Calculated properties

We ran HSE06-D3(BJ)//r²SCAN+rVV10 on the reaction Cl* + H* → HCl(g) (recombinative desorption) at neighbouring atoms of two dimers in one row (Ge-Cl and Ge-H) on 2×1 (001) face of Ge with hydrogen on the spectator sites and one dimer made up of the first atom and one B atom (no H bonded to B, surface unit cell of 2.56 nm²) (remark: not checked against measurements) and found that its ΔE_rxn (separated products) is 2.27 eV.

When the surface step NH3* + I* → NH2* + HI* on the Co/Si-terminated (100) face of CoSi is calculated with RPBE//rev-vdW-DF2 (remark: not checked against measurements), the energy of reaction with all species adsorbed separately is 1.13 eV.

When the dissociation of IrO(chd)* into IrO* and chd* on Ir(111) (chd: 1,3-cyclohexadiene) is calculated with optB88-vdW//rev-vdW-DF2 (remark: this method puts whole depositions too far uphill), the energy of reaction with all species adsorbed separately is -0.64 eV.

When the reaction CH3NH2* → CH3* + NH2* on Si-terminated CoSi2(111) is calculated with rev-vdW-DF2 (remark: not checked against measurements), the energy of reaction with all species adsorbed separately is -0.62 eV.